Computed values

[r²SCAN+rVV10] bare (110)-oriented tungsten surface, P atom (in C4H10O2P; bonded to 2 O and C, and to W of the surface) of reacted BuPO3H2 (split into C4H10O2P (on W) and OH (on W)), adsorbate coverage of 0.67 per nm² (remark: other products may be lower): shortest P–O bond = 1.58 Å, d_max(P–O) = 1.70 Å, internuclear distance of the phosphorus-carbon bond = 1.82 Å, interatomic distance of the P-W bond (adsorbate to substrate) = 2.39 Å, z coordinate relative to the highest non-hydrogen atom of the slab without adsorbate = 2.2 Å